According to DFT (r2SCAN), Ba2ZnO2F2 (Cmce) has a computed bandgap of 2.02 eV.

According to DFT (r2SCAN), Ag1 Cl1 Os2 S2 (No. 139) has a density of 8.15 g/cm3, a signed distance to the hull of all other phases (positive above) of 291 meV atom⁻¹, a cohesion energy of 4.56 eV per atom and a DOS(E_F) of 0.21 per eV per atom.

At the r2SCAN+rVV10 level, sodium selenate (Na2SeO4) (No. 70) shows a heat of formation of -1.53 eV per atom. In the lab, Na2SeO4 (orthorhombic, Fddd) shows a formation enthalpy of -1080 kJ/mol (298 K).

At the r2SCANh level, Mg6Ge9N16 (P1) shows a V/N of 11.8 A^3/atom.